{"compound": "In4AsP3", "space_group": "P63mc", "system": "H_{i}", "method": "the study of a defect (r2SCAN+rVV10, against HSE06's band edges)", "mid-gap defect formation energy in the most favourable chemical-potential limit [eV]": 1.62}
{"compound": "Li4Ba6Sr6Ag2Sc6Hf3O24Te6", "space_group": "F222", "system": "N_{O}", "method": "r2SCAN, against HSE06's band edges", "deepest defect transition level, from the nearer of the VBM and CBM [eV]": 0.47, "dopant acceptor level above the VBM [eV]": 0.47}